Calculated properties

intermetallic Cr2Tl [I4/mmm], uniaxially strained by +1.5% along [001] by r2SCAN -> minimum optical phonon frequency ω_min at the Γ point (imaginary modes negative) 119.3 cm⁻¹
TiS2 (titanium sulfide) [P-3m1], -1.5% equibiaxial strain in (0001) by GFN1-xTB (tight binding) (remark: doubtful: it relaxed to a cell whose proportions differ from the given one's by over 8%) -> minimum optical phonon frequency ω_min at the Γ point (imaginary modes negative) 230.8 cm⁻¹
RuPtNi2Ge4 (ruthenium platinum nickel germanide) [Pm] by PET-OMat-S (machine-learned potential) -> minimum optical phonon frequency ω_min at the Γ point (imaginary modes negative) 87.71 cm⁻¹
t-HfO2, +0.75% equibiaxial strain in (001) by PBE -> minimum optical phonon frequency ω_min at the Γ point (imaginary modes negative) -32.05 cm⁻¹, average ε∞ 5.034; vs lab value: unstrained HfO2 (phase not stated): electronic permittivity = 4 (refractive index squared)
CuTi [Cmcm] by PET-MAD-S 1.6 (machine-learned potential) (remark: doubtful: it relaxed to a cell whose proportions differ from the given one's by over 8%) -> minimum optical phonon frequency ω_min at the Γ point (imaginary modes negative) 107.2 cm⁻¹
δ-YH2 [Fm-3m] by AM05 -> minimum optical phonon frequency ω_min at the Γ point (imaginary modes negative) 937.9 cm⁻¹
GaNbC2 (gallium niobium carbide) [P63mc], in the GaVC2 lattice by PBE -> minimum optical phonon frequency ω_min at the Γ point (imaginary modes negative) 86.38 cm⁻¹
galena (PbS) [Fm-3m], ε = +2.4% along [001], all other strain components zero by PET-OMat-S (machine-learned potential) -> minimum optical phonon frequency ω_min at the Γ point (imaginary modes negative) -55.74 cm⁻¹